Computed values

| formula | system | functional | remark | thermodynamic energy threshold E_thr at 0 K [eV] |
|---|---|---|---|---|
| InF(g) + e⁻ → In⁻(g) + F(g) | - | CCSD(T)//ωB97X-D3(BJ) | not checked against measurements; an atom's spin-orbit lowering may be too small | 5.07 |
| gas-phase dissociative ionization e⁻ + GeCl3(OiPr) → GeCl3 + OiPr⁺ (rearranged) + 2 e⁻ | - | B2GP-PLYP-D3(BJ)//ωB97X-D3(BJ) | not checked against measurements | 9.42 |
| gas-phase dissociative electron attachment e⁻ + RuCpMe(CO)2 → RuCp(CO)2 + CH3⁻ | - | ωB97M-V//ωB97X-D3(BJ) | not checked against measurements | 2.28 |
| gas-phase dissociative electron attachment e⁻ + HfCl3(NHMe) → HfCl3⁻ + NHMe | - | r2SCAN-D4//ωB97X-D3(BJ) | not checked against measurements | 3.13 |
| dissociative ionization of gaseous ZrF3 into ZrF2 + F⁺ + 2 e⁻ by electron impact | - | CCSD(T)//ωB97X-D3(BJ) | not checked against measurements; a ground state's spin is unsure | 24.30 |
| gas-phase dissociative electron attachment e⁻ + InH2(NEtMe) → InH2 + NEtMe⁻ | - | ωB97M-V//ωB97X-D3(BJ) | not checked against measurements | 2.10 |
| the gas-phase dissociative ionization e⁻ + SO2Br → SOBr⁺ + O + 2 e⁻ | - | B2GP-PLYP-D3(BJ)//ωB97X-D3(BJ) | not checked against measurements | 12.99 |
| I⁻ production by DEA to gas-phase ZrI2 with ZrI as the neutral fragment | - | ωB97M-V//ωB97X-D3(BJ) | not checked against measurements; a ground state's spin is unsure | 0.87 |
| gas-phase dissociative ionization e⁻ + WF6(PMe3) → WF6⁺ + PMe3 + 2 e⁻ | - | B2GP-PLYP-D3(BJ)//ωB97X-D3(BJ) | not checked against measurements | 14.51 |
| F-loss channel forming WF4(SH)⁻ in DEA to gaseous WF5(SH) | - | B2GP-PLYP-D3(BJ)//ωB97X-D3(BJ) | not checked against measurements; a ground state's spin is unsure | 2.30 |
| gas-phase DEA pathway from SiO(OH) to the fragment anion OH⁻ and its neutral counterpart SiO | - | ωB97M-V//ωB97X-D3(BJ) | not checked against measurements | 0.78 |
| gas-phase dissociative ionization e⁻ + TaF5(thf) → TaF5 + THF⁺ + 2 e⁻ | thf: tetrahydrofuran | r2SCAN-D4//ωB97X-D3(BJ) | not checked against measurements | 10.17 |